First-principles data

MACE-MPA-0+D3(BJ) (machine-learned potential) predicts that the lithium copper oxide LiCu7O4 [P2/m, No. 10] has a B_0 of 116 GPa.